Simulation summary

Formula, Case, Functional, Remark, Result
"AlN(0001), with NH2 on three in four of the top Al atoms and NH3 on the rest, carrying the product of Mo(C6H6)2 → Mo(C6H6)* + C6H6", "reaction Mo(C6H6)* + H2 → Mo(H2)* + C6H6 (with the co-reactant's H-H bond parted), 1.00 nm² cell", optB88-vdW//r²SCAN+rVV10, "not checked against measurements; a lower path may exist; from a constrained structure, not a true saddle; its electronic state is in doubt; the polar slab has an unscreened field; the precursor's own reaction is doubtful", activation barrier (from the adsorbed state) 1.46 eV; transition-state energy (relative to the separated reactants) 1.38 eV
bare Mo(110), "reaction Mo(CO)6 → Mo(CO)5* + CO* at a full inhibitor layer of (dimethylamino)trimethylsilane (bound by SiMe3(NMe2) → SiC5H14N* + ½ H2; 2.0 per nm²), 1.54 nm² cell, gas at 10 Pa", transition-state theory on r²SCAN+rVV10, "not checked against measurements; from a constrained structure, not a true saddle; its electronic state is in doubt; the inhibitors move aside, over an unknown barrier; the rate leaves out the wait in a deeper state, so may be far too fast; the top may be a constrained point on the way into the layer; with estimated vibrations", Arrhenius activation energy of the reaction from the adsorbed state (250 °C) 0.44 eV; log10 of the prefactor of the reaction from the adsorbed state in s⁻¹ (250 °C) 9.4; log10 of the rate constant of the reaction from the adsorbed state in s⁻¹ (250 °C) 5.1
amorphous Al2O3 with 7.2 OH/nm², "reaction O-[C3H9Si]* + InMe3 → O-InMe2* + [C3H9Si]Me (InMe3 = trimethylindium) at a full inhibitor layer of (dimethylamino)trimethylsilane (bound by SiMe3(NMe2) + H* → SiC3H9* + C2H7N; 2.7 per nm²), A = 1.11 nm², P = 10 Pa", transition-state theory on optB88-vdW//r²SCAN+rVV10, not checked against measurements; one patch of a glass that a learned potential made; the slab has a lower form; with estimated vibrations, log10 of the rate constant of the reaction from the adsorbed state in s⁻¹ (250 °C) -7.2
amorphous HfO2 with 6.7 OH per nm², "reaction [C6H6N]* + HfCpCl3 → Cl* + [C6H6N]Hf(C5H5)Cl2 (HfCpCl3 = trichloro(cyclopentadienyl)hafnium) at a full inhibitor layer of aniline (bound by aniline + OH* → C6H6N* + H2O; 4.2 per nm²), less one molecule per cell,, 1.19 nm² cell, gas at 10 Pa", transition-state theory on optB88-vdW//r²SCAN+rVV10, "not checked against measurements; from a constrained structure, not a true saddle; one patch of a glass that a learned potential made; with estimated vibrations", Arrhenius activation energy of the reaction from the adsorbed state (250 °C) 0.85 eV; log10 of the rate constant of the reaction from the adsorbed state in s⁻¹ (250 °C) 3.8; log10 of the reaction probability per collision (250 °C) -5.9
amorphous WO3 with 4.1 OH per nm² (a model of tungsten's native oxide), "HfCl4 adsorbed on a full inhibitor layer of trimethoxy(propyl)silane (bound by Si(nPr)(OMe)3 + H* → SiC5H13O2* + CH4O; 2.0 per nm²), less one molecule per cell,, 1.46 nm² cell", transition-state theory on rev-vdW-DF2//r²SCAN+rVV10, not checked against measurements; one patch of a glass that a learned potential made; with estimated vibrations, Arrhenius activation energy of molecular desorption (250 °C) 1.31 eV; log10 of the rate constant of molecular desorption in s⁻¹ (150 °C) 2.2; log10 of the rate constant of molecular desorption in s⁻¹ (250 °C) 5.2; log10 of the rate constant of molecular desorption in s⁻¹ (350 °C) 7.2
clean TiN(100), "reaction [C2H4S2]H* + MoO2Cl2 → [C2H4S2]MoO2Cl* + HCl at a full inhibitor layer of 1,2-ethanedithiol (bound by ethanedithiol → C2H5S2* + ½ H2; 3.4 per nm²), 1.78 nm² surface unit cell", rev-vdW-DF2//r²SCAN+rVV10, not checked against measurements; a higher saddle may lie on the way; an unconfirmed saddle; the reference layer relaxed to a lower form, transition-state energy (relative to the separated reactants) -0.91 eV; activation barrier (from the adsorbed state) 0.79 eV
2×1-reconstructed Ge(100) with both atoms of each dimer terminated by one H apiece, "MoOCl4 adsorbed, A = 1.28 nm², P = 10 Pa", transition-state theory on optB88-vdW//r²SCAN+rVV10, not checked against measurements; an electron probably moves on adsorption, "log10 of the equilibrium fractional coverage by the intact molecule, ignoring reactions (250 °C) -2.2"
bare ruthenium(0001), "bis(ethylcyclopentadienyl)ruthenium adsorbed on a full inhibitor layer of benzenethiol (bound by PhSH → C6H5S* + ½ H2; 1.9 per nm²), 1.57 nm² surface unit cell", transition-state theory on optB88-vdW//r²SCAN+rVV10, not checked against measurements; with estimated vibrations, Arrhenius activation energy of molecular desorption (250 °C) 0.81 eV; log10 of the rate constant of molecular desorption in s⁻¹ (150 °C) 8.6; log10 of the rate constant of molecular desorption in s⁻¹ (250 °C) 10.5; log10 of the rate constant of molecular desorption in s⁻¹ (350 °C) 11.7
bare copper(100), "RuO4 adsorbed, 1.01 nm² surface unit cell", transition-state theory on r²SCAN+rVV10, -, Arrhenius activation energy of molecular desorption (250 °C) 3.61 eV; log10 of the prefactor of molecular desorption in s⁻¹ (250 °C) 16.1; log10 of the rate constant of molecular desorption in s⁻¹ (150 °C) -26.9; log10 of the rate constant of molecular desorption in s⁻¹ (250 °C) -18.7; log10 of the rate constant of molecular desorption in s⁻¹ (350 °C) -13.1; log10 of the rate constant of molecular desorption in s⁻¹ (450 °C) -9.1
"methylated amorphous SiO2 (a model of SiOCH), with 2.8 Si-CH3 and 1.4 OH per nm²", "reaction O-H* + Ir(MeCp)(chd) → O-Ir(chd)* + MeCpH (Ir(MeCp)(chd) = (1,3-cyclohexadiene)(methylcyclopentadienyl)iridium), 1.45 nm² cell, gas at 10 Pa", transition-state theory on rev-vdW-DF2//r²SCAN+rVV10, not checked against measurements; one patch of a glass that a learned potential made; the slab may have a lower form, Arrhenius activation energy of desorption of the gaseous product (250 °C) 1.15 eV; log10 of the rate constant of desorption of the gaseous product in s⁻¹ (250 °C) 7.3
"θ-TaN(0001), with a full layer of NH in the places of the next N", "reaction N-H* + SiMe3(NMe2) → N-SiMe3* + HNMe2 (SiMe3(NMe2) = (dimethylamino)trimethylsilane), A = 0.89 nm², P = 10 Pa", transition-state theory on optB88-vdW//r²SCAN+rVV10, r2SCAN+rVV10 missed its lab check on sticking probabilities; a structure isn't fully relaxed; its electronic state is in doubt, "log10 of the net rate per site in s⁻¹, ignoring competing reactions (150 °C) -30.8; log10 of the net rate per site in s⁻¹, ignoring competing reactions (250 °C) -25.6; log10 of the net rate per site in s⁻¹, ignoring competing reactions (350 °C) -22.1; log10 of the net rate per site in s⁻¹, ignoring competing reactions (450 °C) -19.5"
wurtzite CoO(0001) with 5.7 bridging OH per nm² (a model of cobalt's native oxide), "HfCl4 adsorbed on a full inhibitor layer of butylphosphonic acid (bound by BuPO3H2 → PC4H10O3* + H*; 2.8 per nm²), less one molecule per cell,, 1.40 nm² cell, gas at 10 Pa", transition-state theory on HSE06-D3(BJ)//r²SCAN+rVV10, not checked against measurements; with estimated vibrations, "log10 of the equilibrium fractional coverage by the intact molecule, ignoring reactions (250 °C) 0.0"
bare platinum(111), "reaction Ru(acac)2(CO)2 → Ru(acac)2(CO)* + CO* (Ru(acac)2(CO)2 = bis(acetylacetonato)dicarbonylruthenium), 1.67 nm² surface unit cell", r²SCAN+rVV10, -, Ru-C distance at the transition state (a bond that the reaction breaks) 2.53 Å; lower bound on the transition state's imaginary frequency 144 cm-1
"amorphous Ta2O5 with 4.7 OH per nm², carrying the product of O-H* + Mo(NMe2)4 → O-Mo(NMe2)3* + HNMe2 (with further changes of bonds)", "reaction Mo(NMe2)2(NMe2·H)* + H2 → MoH(NMe2)(NMe2·H)* + HNMe2, 1.27 nm² cell, gas at 10 Pa", transition-state theory on ωB97M-V//r²SCAN+rVV10, not checked against measurements; one patch of a glass that a learned potential made; the precursor's own reaction is doubtful; the slab has a lower form, "log10 of the net rate per site in s⁻¹, ignoring competing reactions (150 °C) -10.0; log10 of the net rate per site in s⁻¹, ignoring competing reactions (250 °C) -7.6; log10 of the net rate per site in s⁻¹, ignoring competing reactions (350 °C) -5.9; log10 of the net rate per site in s⁻¹, ignoring competing reactions (450 °C) -4.7"
bare Ir(111), "tetrakis(dimethylamido)hafnium adsorbed on a full inhibitor layer of aniline (bound by aniline → aniline*; 1.3 per nm²), less one molecule per cell,, 1.59 nm² cell, gas at 10 Pa", transition-state theory on optB88-vdW//r²SCAN+rVV10, not checked against measurements; with estimated vibrations, "log10 of the equilibrium fractional coverage by the intact molecule, ignoring reactions (250 °C) 0.0"
bare W(110), "reaction [C3H4F3S]* + HfCl4 → Cl* + [C3H4F3S]HfCl3 at a full inhibitor layer of CF3C2H4SH (bound by CF3C2H4SH → C3H4SF3* + ½ H2; 6.1 per nm²), 1.48 nm² cell, gas at 10 Pa", transition-state theory on optB88-vdW//r²SCAN+rVV10, "not checked against measurements; a structure isn't fully relaxed; from a constrained structure, not a true saddle; with estimated vibrations", log10 of the rate constant of the reaction from the adsorbed state in s⁻¹ (250 °C) -39.3
clean TiC(100), "reaction Ru(tmm)(CO)3 → Ru(tmm)(CO)2* + CO* (Ru(tmm)(CO)3 = tricarbonyl(trimethylenemethane)ruthenium) at a full inhibitor layer of butanethiol (bound by BuSH → C4H9S* + H*; 2.5 per nm²), A = 1.21 nm², P = 10 Pa", transition-state theory on optB88-vdW//r²SCAN+rVV10, "not checked against measurements; an unconfirmed saddle; the product can fall back, so it assumes a further step that takes 1 s; with estimated vibrations", "log10 of the net rate per site in s⁻¹, ignoring competing reactions (150 °C) -8.6; log10 of the net rate per site in s⁻¹, ignoring competing reactions (250 °C) -9.9; log10 of the net rate per site in s⁻¹, ignoring competing reactions (350 °C) -10.7"
Si0.5Ge0.5(100)-(2×1):H (1 H per dimer atom), "reaction Ge-H* + MoO2Cl2 → Ge-Cl* + MoHO2Cl, A = 1.22 nm², P = 10 Pa", transition-state theory on r²SCAN+rVV10, this method missed its lab check on sticking probabilities; one random arrangement of the alloy, "log10 of the net rate per site in s⁻¹, ignoring competing reactions (150 °C) -6.5; log10 of the net rate per site in s⁻¹, ignoring competing reactions (250 °C) -5.3; log10 of the net rate per site in s⁻¹, ignoring competing reactions (350 °C) -4.5; log10 of the net rate per site in s⁻¹, ignoring competing reactions (450 °C) -3.9"
amorphous MoO3 with 4.1 OH/nm² (model of the native oxide on Mo), "reaction O-[C4H12NSi]* + HfCl4 → O-HfCl3* + [C4H12NSi]Cl at a full inhibitor layer of bis(dimethylamino)dimethylsilane (bound by SiMe2(NMe2)2 + H* → SiC4H12N* + C2H7N; 2.0 per nm²), less one molecule per cell,, A = 1.46 nm², P = 10 Pa", transition-state theory on rev-vdW-DF2//r²SCAN+rVV10, "not checked against measurements; a surface atom is drawn up, over an unknown barrier; from a constrained structure, not a true saddle; one patch of a glass that a learned potential made; the reference layer relaxed to a lower form; with estimated vibrations", log10 of the rate constant of the reaction from the adsorbed state in s⁻¹ (250 °C) -4.0
bare TiSi2(001) in the C54 phase, "reaction C4H9S* + H2 → BuSH + H* at a full inhibitor layer of butanethiol (bound by BuSH → C4H9S* + H*; 5.1 per nm²), 1.57 nm² surface unit cell", r²SCAN+rVV10, this method missed its lab check on layers' densities and losses; a higher saddle may lie on the way; the slab has a lower form, activation barrier (from the adsorbed state) 0.79 eV; transition-state energy (relative to the separated reactants) 0.76 eV
"clean NiSi(010) (Pnma setting, b the shortest axis)", "reaction Hf(NEtMe)4 → C12H31HfN4* + H* (by C-H scission; Hf(NEtMe)4 = tetrakis(ethylmethylamido)hafnium), 2.26 nm² surface unit cell", r²SCAN+rVV10, the slab has a lower form, Bader charge of the reacting Ni atom at the transition state -0.32 e; Bader charge of the reacting Si atom at the transition state 0.80 e; Bader charge of the reacting C atom at the transition state 0.13 e; Bader charge of the reacting H atom at the transition state -0.04 e
(0001)-oriented hexagonal La2O3 with a hydroxyl-terminated surface carrying 10.0 OH sites per nm², "reaction O-H* + Ru(EtCp)2 → O-Ru(EtCp)* + EtCpH (Ru(EtCp)2 = bis(ethylcyclopentadienyl)ruthenium) at a full inhibitor layer of aniline (bound by aniline + OH* → C6H6N* + H2O; 3.3 per nm²), less one molecule per cell,, A = 1.20 nm², P = 10 Pa", transition-state theory on ωB97M-V//r²SCAN+rVV10, "not checked against measurements; other bonds change too; the slab has a lower form; the surface has many forms, and lower ones may exist; with estimated vibrations", log10 of the reverse rate constant in s⁻¹ (250 °C) 10.6
amorphous InGaZnO4 with 6.9 OH/nm², "RuO4 adsorbed, 1.16 nm² surface unit cell", rev-vdW-DF2//r²SCAN+rVV10, not checked against measurements; one patch of a glass that a learned potential made; the slab has a lower form, molecular adsorption energy (negative if bound) -0.64 eV
"amorphous Si3N4 film surface with NH2 and NH site densities of 4.3 and 4.3 nm⁻², respectively", "reaction N-H* + MoCl5 → N-MoCl4* + HCl at a full inhibitor layer of butyltrihydroxysilane (bound by Si(nBu)(OH)3 + NH2* → SiC4H11O3* + NH3; 3.4 per nm²), 1.16 nm² surface unit cell", rev-vdW-DF2//r²SCAN+rVV10, "not checked against measurements; a higher saddle may lie on the way; from a constrained structure, not a true saddle; its edge-sharing tetrahedra may be unusually reactive; one patch of a glass that a learned potential made; the slab has a lower form", "transition-state energy (relative to the separated reactants) 2.50 eV; shift of the transition-state energy by the inhibitor (inhibited less uninhibited surface, each at its best site) 3.34 eV"